DFT results

TiCd₂O₄ [No. 55] was studied in HSE06, where its net spin moment equals 0.0 μB per atom. Within HSE06, RbBiOSe [P4/nmm] is found to have a net spin moment of 0.0 μB per atom.